Crystal	Theory	Remark	Result	observed
SrZrO<sub>3</sub>/Ba<sub>0.5</sub>Sr<sub>0.5</sub>Zr<sub>0.5</sub>Hf<sub>0.5</sub>O<sub>3</sub> heterojunction grown on La<sub>0.5</sub>Bi<sub>0.5</sub>LuO<sub>3</sub>(001)	a dielectric-dependent hybrid+SOC	-	valence-band offset (SrZrO<sub>3</sub> minus Ba<sub>0.5</sub>Sr<sub>0.5</sub>Zr<sub>0.5</sub>Hf<sub>0.5</sub>O<sub>3</sub>) -0.0943 eV; calculated band gap E<sub>g</sub> of SrZrO<sub>3</sub> 5.86 eV; calculated band gap E<sub>g</sub> of Ba<sub>0.5</sub>Sr<sub>0.5</sub>Zr<sub>0.5</sub>Hf<sub>0.5</sub>O<sub>3</sub> 5.71 eV	-
AlN/AlGaN (Al fraction 0.6875) heterojunction grown on AlN(10−10)	HSE06+SOC	this method failed a lab check: barrier for holes	valence-band offset (AlN minus Al<sub>0.6875</sub>Ga<sub>0.3125</sub>N) -0.285 eV	-
Na0.5Ag0.5NbO3/KNbO3 on SrTiO3(001)	a dielectric-dependent hybrid+SOC	-	valence-band offset (Na<sub>0.5</sub>Ag<sub>0.5</sub>NbO<sub>3</sub> minus KNbO<sub>3</sub>) 0.725 eV; calculated band gap E<sub>g</sub> of Na<sub>0.5</sub>Ag<sub>0.5</sub>NbO<sub>3</sub> 2.49 eV; calculated band gap E<sub>g</sub> of KNbO<sub>3</sub> 2.98 eV	-
Sr0.5Pb0.5ZrO3/KNbO3 on PrScO3(001)	a dielectric-dependent hybrid+SOC	-	valence-band offset (Sr<sub>0.5</sub>Pb<sub>0.5</sub>ZrO<sub>3</sub> minus KNbO<sub>3</sub>) 0.844 eV; calculated band gap E<sub>g</sub> of Sr<sub>0.5</sub>Pb<sub>0.5</sub>ZrO<sub>3</sub> 4.13 eV; calculated band gap E<sub>g</sub> of KNbO<sub>3</sub> 2.82 eV	-
GaSb/CdSe heterojunction grown on GaSb(110)	HSE06+SOC	-	valence-band offset (GaSb minus CdSe) 1.47 eV; calculated band gap E<sub>g</sub> of GaSb 0.593 eV; calculated band gap E<sub>g</sub> of CdSe 1.39 eV	-
SiGe (Ge fraction 0.90625)/Hg<sub>0.3125</sub>Zn<sub>0.6875</sub>S<sub>0.375</sub>Se<sub>0.625</sub> heterojunction grown on Ge(110)	HSE06+SOC	-	valence-band offset (Si<sub>0.09375</sub>Ge<sub>0.90625</sub> minus Hg<sub>0.3125</sub>Zn<sub>0.6875</sub>S<sub>0.375</sub>Se<sub>0.625</sub>) 1.27 eV; calculated band gap E<sub>g</sub> of Si<sub>0.09375</sub>Ge<sub>0.90625</sub> 0.749 eV; calculated band gap E<sub>g</sub> of Hg<sub>0.3125</sub>Zn<sub>0.6875</sub>S<sub>0.375</sub>Se<sub>0.625</sub> 1.54 eV	-
KTa0.5Sb0.5O3/SrTiO3 on Sr0.5Pb0.5TiO3(001)	a dielectric-dependent hybrid+SOC	-	valence-band offset (KTa<sub>0.5</sub>Sb<sub>0.5</sub>O<sub>3</sub> minus SrTiO<sub>3</sub>) -0.883 eV; calculated band gap E<sub>g</sub> of KTa<sub>0.5</sub>Sb<sub>0.5</sub>O<sub>3</sub> 5.40 eV; calculated band gap E<sub>g</sub> of SrTiO<sub>3</sub> 3.45 eV	-
K0.5Na0.5TaO3/Ba0.5Sr0.5GeO3 on CaSnO3(001)	a dielectric-dependent hybrid+SOC	-	valence-band offset (K<sub>0.5</sub>Na<sub>0.5</sub>TaO<sub>3</sub> minus Ba<sub>0.5</sub>Sr<sub>0.5</sub>GeO<sub>3</sub>) -0.682 eV; calculated band gap E<sub>g</sub> of K<sub>0.5</sub>Na<sub>0.5</sub>TaO<sub>3</sub> 3.92 eV; calculated band gap E<sub>g</sub> of Ba<sub>0.5</sub>Sr<sub>0.5</sub>GeO<sub>3</sub> 0.999 eV	-
La<sub>0.5</sub>Y<sub>0.5</sub>InO<sub>3</sub>/PbZrO<sub>3</sub> heterojunction grown on BiScO<sub>3</sub>(001)	a dielectric-dependent hybrid+SOC	-	valence-band offset (La<sub>0.5</sub>Y<sub>0.5</sub>InO<sub>3</sub> minus PbZrO<sub>3</sub>) -0.629 eV; calculated band gap E<sub>g</sub> of La<sub>0.5</sub>Y<sub>0.5</sub>InO<sub>3</sub> 4.82 eV; calculated band gap E<sub>g</sub> of PbZrO<sub>3</sub> 3.34 eV	-
β-(Al<sub>0.125</sub>Ga<sub>0.875</sub>)<sub>2</sub>O<sub>3</sub>/β-AlIn<sub>0.5</sub>Ga<sub>0.5</sub>O<sub>3</sub> heterojunction grown on β-Ga<sub>2</sub>O<sub>3</sub>(−201)	a dielectric-dependent hybrid+SOC	this method failed a lab check: barrier for holes	valence-band offset (β-(Al0.125Ga0.875)2O3 minus β-AlIn0.5Ga0.5O3) -0.251 eV	-
NaNbO<sub>3</sub>/LaGa<sub>0.25</sub>Sc<sub>0.75</sub>O<sub>3</sub> heterojunction grown on SrTiO<sub>3</sub>(001)	a dielectric-dependent hybrid+SOC	-	valence-band offset (NaNbO<sub>3</sub> minus LaGa<sub>0.25</sub>Sc<sub>0.75</sub>O<sub>3</sub>) -0.166 eV; calculated band gap E<sub>g</sub> of NaNbO<sub>3</sub> 3.48 eV; calculated band gap E<sub>g</sub> of LaGa<sub>0.25</sub>Sc<sub>0.75</sub>O<sub>3</sub> 6.41 eV	-
In<sub>0.4375</sub>Al<sub>0.25</sub>Ga<sub>0.3125</sub>P/In<sub>0.25</sub>Ga<sub>0.75</sub>As<sub>0.0625</sub>P<sub>0.9375</sub> heterojunction grown on AlAs(001)	HSE06+SOC	-	valence-band offset (In<sub>0.4375</sub>Al<sub>0.25</sub>Ga<sub>0.3125</sub>P minus In<sub>0.25</sub>Ga<sub>0.75</sub>As<sub>0.0625</sub>P<sub>0.9375</sub>) -0.250 eV; calculated band gap E<sub>g</sub> of In<sub>0.25</sub>Ga<sub>0.75</sub>As<sub>0.0625</sub>P<sub>0.9375</sub> 1.89 eV	-
GaN/Al0.375Ga0.625N on Al0.375Ga0.625N(10−10)	HSE06+SOC	this method failed a lab check: barrier for holes	valence-band offset (GaN minus Al<sub>0.375</sub>Ga<sub>0.625</sub>N) 0.324 eV	-
β-In0.25Ga1.75O3/β-Ga2O3 on β-Ga2O3(−201)	a dielectric-dependent hybrid+SOC	this method failed a lab check: barrier for holes	valence-band offset (β-In<sub>0.25</sub>Ga<sub>1.75</sub>O<sub>3</sub> minus β-Ga<sub>2</sub>O<sub>3</sub>) 0.145 eV	-
InP/HgZnSe (Hg fraction 0.5) heterojunction grown on InP(110)	HSE06+SOC	-	valence-band offset (InP minus Hg<sub>0.5</sub>Zn<sub>0.5</sub>Se) 0.0396 eV; calculated band gap E<sub>g</sub> of InP 1.38 eV; calculated band gap E<sub>g</sub> of Hg<sub>0.5</sub>Zn<sub>0.5</sub>Se 0.850 eV	-
AlGaN (Al fraction 0.875)/AlN heterojunction grown on AlN(0001)	HSE06+SOC	this method failed a lab check: barrier for holes	valence-band offset (Al<sub>0.875</sub>Ga<sub>0.125</sub>N minus AlN) 0.0379 eV	-
SrZr<sub>0.5</sub>Sn<sub>0.5</sub>O<sub>3</sub>/SrSnO<sub>3</sub> heterojunction grown on KTaO<sub>3</sub>(001)	a dielectric-dependent hybrid+SOC	-	valence-band offset (SrZr<sub>0.5</sub>Sn<sub>0.5</sub>O<sub>3</sub> minus SrSnO<sub>3</sub>) 0.0264 eV; calculated band gap E<sub>g</sub> of SrZr<sub>0.5</sub>Sn<sub>0.5</sub>O<sub>3</sub> 6.81 eV; calculated band gap E<sub>g</sub> of SrSnO<sub>3</sub> 4.53 eV	-
ZnMgSe (Zn fraction 0.75)/Ge heterojunction grown on AlAs(110)	HSE06+SOC	-	valence-band offset (Zn<sub>0.75</sub>Mg<sub>0.25</sub>Se minus Ge) -1.73 eV; calculated band gap E<sub>g</sub> of Zn<sub>0.75</sub>Mg<sub>0.25</sub>Se 2.55 eV; calculated band gap E<sub>g</sub> of Ge 0.670 eV	-
β-Ga<sub>2</sub>O<sub>3</sub>/β-AlIn<sub>0.5</sub>Ga<sub>0.5</sub>O<sub>3</sub> heterojunction grown on β-In<sub>0.25</sub>Ga<sub>1.75</sub>O<sub>3</sub>(−201)	a dielectric-dependent hybrid+SOC	this method failed a lab check: barrier for holes	valence-band offset (β-Ga<sub>2</sub>O<sub>3</sub> minus β-AlIn<sub>0.5</sub>Ga<sub>0.5</sub>O<sub>3</sub>) -0.120 eV	-
ZnSe/AlAs heterojunction grown on GaAs(110)	HSE06+SOC	-	valence-band offset (ZnSe minus AlAs) -0.522 eV; calculated band gap E<sub>g</sub> of ZnSe 2.32 eV; calculated band gap E<sub>g</sub> of AlAs 1.97 eV	the interface of ZnSe with AlAs: valence band offset 0.4 eV (AlAs's edge is the higher)
KTa0.5Nb0.5O3/La0.5Y0.5ScO3 on KNbO3(001)	a dielectric-dependent hybrid+SOC	-	valence-band offset (KTa<sub>0.5</sub>Nb<sub>0.5</sub>O<sub>3</sub> minus La<sub>0.5</sub>Y<sub>0.5</sub>ScO<sub>3</sub>) 0.0602 eV; calculated band gap E<sub>g</sub> of KTa<sub>0.5</sub>Nb<sub>0.5</sub>O<sub>3</sub> 3.28 eV; calculated band gap E<sub>g</sub> of La<sub>0.5</sub>Y<sub>0.5</sub>ScO<sub>3</sub> 6.31 eV	-
BaZr0.5Ti0.5O3/PbHfO3 on BaZrO3(001)	a dielectric-dependent hybrid+SOC	-	valence-band offset (BaZr<sub>0.5</sub>Ti<sub>0.5</sub>O<sub>3</sub> minus PbHfO<sub>3</sub>) -0.603 eV; calculated band gap E<sub>g</sub> of BaZr<sub>0.5</sub>Ti<sub>0.5</sub>O<sub>3</sub> 3.89 eV; calculated band gap E<sub>g</sub> of PbHfO<sub>3</sub> 2.97 eV	-
K<sub>0.5</sub>Ag<sub>0.5</sub>NbO<sub>3</sub>/NaTa<sub>0.25</sub>Nb<sub>0.75</sub>O<sub>3</sub> heterojunction grown on SrTiO<sub>3</sub>(001)	a dielectric-dependent hybrid+SOC	-	valence-band offset (K<sub>0.5</sub>Ag<sub>0.5</sub>NbO<sub>3</sub> minus NaTa<sub>0.25</sub>Nb<sub>0.75</sub>O<sub>3</sub>) 0.660 eV; calculated band gap E<sub>g</sub> of K<sub>0.5</sub>Ag<sub>0.5</sub>NbO<sub>3</sub> 2.59 eV; calculated band gap E<sub>g</sub> of NaTa<sub>0.25</sub>Nb<sub>0.75</sub>O<sub>3</sub> 3.61 eV	-
β-Al<sub>1.25</sub>In<sub>0.25</sub>Ga<sub>0.5</sub>O<sub>3</sub>/β-Al<sub>1.5</sub>In<sub>0.25</sub>Ga<sub>0.25</sub>O<sub>3</sub> heterojunction grown on β-Ga<sub>2</sub>O<sub>3</sub>(001)	a dielectric-dependent hybrid+SOC	this method failed a lab check: barrier for holes	valence-band offset (β-Al<sub>1.25</sub>In<sub>0.25</sub>Ga<sub>0.5</sub>O<sub>3</sub> minus β-Al<sub>1.5</sub>In<sub>0.25</sub>Ga<sub>0.25</sub>O<sub>3</sub>) 0.0812 eV	-